First-principles data

DFT (PBEsol) run on MoAs (P63/mmc), neutral As vacancy, 32-atom cell finished: D(E) averaged from about 0.4 eV below to about 0.4 eV above EF = 0.564 states/eV per atom
DFT-LDA run on NbW2C2N (P3m1), O_N, substituted fraction x = 1/4 finished: D(E) averaged from about 0.4 eV below to about 0.4 eV above EF = 0.149 states/eV per atom
DFT (PBE) run on tungsten tin molybdenum sulfide (W4Sn3MoS16) (P-6m2) finished: D(E) averaged from about 0.4 eV below to about 0.4 eV above EF = 0.168 states/eV per atom
DFT-LDA run on hafnium tantalum selenide (HfTaSe4) (P-3m1) finished: D(E) averaged from about 0.4 eV below to about 0.4 eV above EF = 0.353 states/eV per atom
DFT-LDA run on ScNbS2Se2 (P3m1) finished: D(E) averaged from about 0.4 eV below to about 0.4 eV above EF = 0.704 states/eV per atom
DFT (PBE) run on ordered Hf0.2Ti0.8Se2 (P-3m1), Ta_Ti (site 2 of 2), substituted fraction x = 1/12 finished: D(E) averaged from about 0.4 eV below to about 0.4 eV above EF = 0.318 states/eV per atom
DFT (PBE) run on ZnAl3C3 (R3m), neutral N interstitial, 28-atom cell finished: D(E) averaged from about 0.4 eV below to about 0.4 eV above EF = 0.218 states/eV per atom
rSCAN run on intermetallic ZnIn2 (I4/mcm) finished: D(E) averaged from about 0.4 eV below to about 0.4 eV above EF = 0.374 states/eV per atom
GFN1-xTB (tight binding) run on CSi7 (R3), P_Si (site 3 of 3), substituted fraction x = 1/28 finished: D(E) averaged from about 0.4 eV below to about 0.4 eV above EF = 0.251 states/eV per atom
DFT (PBEsol) run on strontium zinc antimonide (Sr3Zn4Sb4) (C2/m) finished: D(E) averaged from about 0.4 eV below to about 0.4 eV above EF = 0.361 states/eV per atom
r2SCAN+rVV10 run on ZrTiNbN3 (Imm2) finished: D(E) averaged from about 0.4 eV below to about 0.4 eV above EF = 0.389 states/eV per atom
rev-vdW-DF2 run on lanthanum iridium germanide (LaIrGe3) (I4mm), As_Ge (5-fold site), substituted fraction x = 1/15 finished: D(E) averaged from about 0.4 eV below to about 0.4 eV above EF = 0.313 states/eV per atom
DFT (PBEsol) run on intermetallic Cu3Ag (P4/mmm), biaxially strained by -2% in the (001) plane finished: D(E) averaged from about 0.4 eV below to about 0.4 eV above EF = 0.286 states/eV per atom
LAK run on Hf2ZrC2N (P3m1), Sn_Hf (next to 6 C), doped with 25% tin and biaxially strained by +2.4% in the (0001) plane finished: D(E) averaged from about 0.4 eV below to about 0.4 eV above EF = 0.210 states/eV per atom
RPBE run on ordered Mo0.5W0.5N (P3m1), Cr_W (site 1 of 2), substituted fraction x = 1/8 (remark: doubtful) finished: D(E) averaged from about 0.4 eV below to about 0.4 eV above EF = 0.435 states/eV per atom
r2SCAN meta-GGA run on NbSiC2 (P3m1), Y_Nb (site 2 of 3), substituted fraction x = 1/9 finished: D(E) averaged from about 0.4 eV below to about 0.4 eV above EF = 0.279 states/eV per atom
revPBE run on tin indium selenide (Sn2In2Se5) (Cm) finished: D(E) averaged from about 0.4 eV below to about 0.4 eV above EF = 0.269 states/eV per atom
DFT (PBEsol) run on intermetallic Ag3W (Fm-3m) (remark: doubtful) finished: D(E) averaged from about 0.4 eV below to about 0.4 eV above EF = 0.824 states/eV per atom
PBEsol+U run on Zr2Ti3N5 (R-3m) finished: D(E) averaged from about 0.4 eV below to about 0.4 eV above EF = 0.383 states/eV per atom
WC run on Pd2AuInSn (P3m1), Cd substituting for Pd (next to 3 Au, 2 In, 3 Pd and 3 Sn), 1 in 12 finished: D(E) averaged from about 0.4 eV below to about 0.4 eV above EF = 0.377 states/eV per atom
DFT (PBEsol) run on B20 NiSi (P213), Ge substituting for Si, 12.5% Ge finished: D(E) averaged from about 0.4 eV below to about 0.4 eV above EF = 0.370 states/eV per atom
rev-vdW-DF2 run on delta-molybdenum mononitride (P63mc), S_N (site 2 of 2), substituted fraction x = 1/16 finished: D(E) averaged from about 0.4 eV below to about 0.4 eV above EF = 0.432 states/eV per atom
DFT (PBEsol) run on tantalum niobium carbide (Ta2NbC3) (P-3m1), neutral Va_Nb, periodic cell with 24 atoms finished: D(E) averaged from about 0.4 eV below to about 0.4 eV above EF = 0.282 states/eV per atom
PBE+D3(BJ) run on molybdenum rhenium sulfide (Mo3ReS8) (Pmm2) finished: D(E) averaged from about 0.4 eV below to about 0.4 eV above EF = 0.240 states/eV per atom
DFT (PBEsol) run on antifluorite diiridium phosphide finished: D(E) averaged from about 0.4 eV below to about 0.4 eV above EF = 0.344 states/eV per atom
DFT (PBE) run on potassium zirconium tungsten oxide (K2ZrWO6) (P4/mmm), N_O (next to 2 W), with 16.7% nitrogen (remark: doubtful) finished: D(E) averaged from about 0.4 eV below to about 0.4 eV above EF = 0.375 states/eV per atom
PW91 run on palladium aluminum germanide (Pd4Al3Ge) (R3) finished: D(E) averaged from about 0.4 eV below to about 0.4 eV above EF = 0.206 states/eV per atom
DFT (PBEsol) run on titanium niobium molybdenum nitride (TiNb2MoN4) (Pmm2) finished: D(E) averaged from about 0.4 eV below to about 0.4 eV above EF = 0.247 states/eV per atom
r2SCAN+rVV10 run on tantalum tin selenide (TaSn3Se8), Sb_Sn (site 1 of 2) in a sheet, substituted fraction x = 1/6 finished: D(E) averaged from about 0.4 eV below to about 0.4 eV above EF = 0.163 states/eV per atom
DFT-LDA run on Ge2SbGaTe5 (P3m1), Mg_Ga, substituted fraction x = 1/4 finished: D(E) averaged from about 0.4 eV below to about 0.4 eV above EF = 0.327 states/eV per atom
DFT (PBEsol) run on HfZr2TiN4 (R3m) finished: D(E) averaged from about 0.4 eV below to about 0.4 eV above EF = 0.335 states/eV per atom
DFT-LDA run on CuAu-type NaBi, Ge_Bi, with 12.5% germanium finished: D(E) averaged from about 0.4 eV below to about 0.4 eV above EF = 0.357 states/eV per atom